Simulation summary

Crystal  Symmetry  Case  Method  Remark  Result
Ga$_4$AsP$_2$Bi  P$\bar{4}$2m, #111  -  PBEsol  -  ΔE$_f$ -0.2 eV per atom
Zn$_7$Al  P$\bar{6}$m2, #187  v$_\text{Zn}^{0}$ (site 2 of 3), Zn-rich environment, 48 atoms per supercell  r²SCAN+D3(BJ)-ATM  -  formation energy 0.4 eV
LaAu$_2$ZnGa$_2$  P$\bar{3}$m1, #164  -  PBEsol  without LO-TO splitting  highest optical phonon frequency at Γ 191 cm⁻¹
SnPbTi2O6  I4mm  -  PBEsol  -  incompressibility 73 GPa
TiWSi (100)  Pnma, #62  10.0 Å thick  PBEsol  -  E$_{surf}$ 3.3 J/m2
Cd3Zn4O7  Cm  Cu substituting for Zn (site 3 of 4), 1 in 12  r²SCAN+rVV10  -  computed energy gap between occupied and unoccupied states 0.000 eV
Hf5NbRu4  P4/mmm  (101) surface, 12.6 Å film  r²SCAN+rVV10  -  electron work function 3.9 eV
ε-iron monosilicide  P2$_1$3, #198  Ag$_\text{Fe}$, 1 of 32 replaced  LDA  doubtful: the moment doesn't fit the electron count, so bands are partly filled on this k-mesh  total magnetization of the cell 4.174 Bohr magnetons; maximum site-projected spin moment 0.293 Bohr magnetons
Ag$_2$MnSnS$_4$  I$\bar{4}$, #82  Ge$_\text{Sn}$, 1 of 4 replaced  r2SCAN  -  unit-cell parameter a 5.798 Å; unit cell dimension c 11.04 Å; avg. dopant–NN distance (4 neighbors) 2.242 Å; lattice volume change on a per-atom basis -1.679 %
IrPtNi2Al4  I4mm  (100) surface, 10.1 Å film  HSE06  -  electron work function 5.0 eV
BaCaGe  Pnma  Bi substituting for Ca, 1 in 8  N12  doubtful: it includes the strain energy of another functional's geometry  substitution energy 0.2 eV
L12 Fe$_3$Ga  -  Bi$_\text{Ga}$, 1 of 8 replaced  vdW-DF2  doubtful: it includes the strain energy of another functional's geometry  substitution energy 2.3 eV
CuBi$_3$O$_6$  P2/m, #10  v$_\text{Cu}^{0}$, cell size N$_{atoms}$ = 40  PBEsol  -  computed energy gap between occupied and unoccupied states 0.000 eV
HgIn$_2$PbCl$_4$ (010)  C2/m, #12  6.5 Å thick  HSE06  -  computed minimum direct band gap 2.599 eV
NiZnGa  Pmmm, #47  Zn$_\text{i}^{0}$, 36-atom host supercell, chemical potentials taken from the elemental phases  r2SCAN  -  formation energy 0.8 eV
YAuO2  R-3m  neutral Au vacancy, 28-atom cell  HSE06  -  computed largest eigenvalue gap in the neighborhood of the Fermi level 3.808 eV; computed energy gap between occupied and unoccupied states 0.000 eV; total magnetization of the cell 1 Bohr magnetons; maximum site-projected spin moment 0.138 Bohr magnetons
CsCl-type ruthenium monosilicide  Pm$\bar{3}$m, #221  Au$_\text{Ru}$, 1 of 16 replaced  PBEsol  -  DOS near E$_F$ (about ±0.4 eV) 0.342 states/eV per atom
La$_2$Ir$_4$AlSn$_3$  P$\bar{4}$m2, #115  Al$_\text{Sn}^{0}$ (4-fold site), 30-atom host supercell, chemical potentials taken from the elemental phases  r2SCAN  -  formation energy -0.7 eV
CaLa2Cu4Si4  Immm  neutral Si vacancy (3-fold site), 33-atom cell  r2SCAN  -  average displacement of first-nearest-neighbor atoms away from the defect site 0.136 Å; displacement d$_{max}$ of the most displaced host atom 0.208 Å
ScGa$_3$Al$_3$N$_7$  Cm, #8  Zn$_\text{Al}$ (site 2 of 3), 1 of 9 replaced  PBEsol  -  computed largest eigenvalue gap in the neighborhood of the Fermi level 2.527 eV; computed energy gap between occupied and unoccupied states 0.000 eV
AgZn$_2$  P6$_3$/mmc, #194  -  HSE03  doubtful  DOS near E$_F$ (about ±0.4 eV) 0.191 states/eV per atom
Ni$_2$AgIn$_2$ (11$\bar{2}$0)  P3m1, #156  8.6 Å thick  PBEsol  doubtful  DOS near E$_F$ (about ±0.2 eV) 0.631 states/eV per atom
GeGa$_2$Te$_4$  I$\bar{4}$, #82  -  PBEsol  -  mean atomic volume 32 Å³ per atom
La2Pd2In  P4/mbm  -  HSE06  -  computed bandgap 0.0 eV